First-principles data

Within LDA, monoclinic Nb2Sn2S5ClSe2 (Cm) (far configuration) is found to have a density of states within about 0.4 eV of the Fermi level of 0.414 states/eV per atom.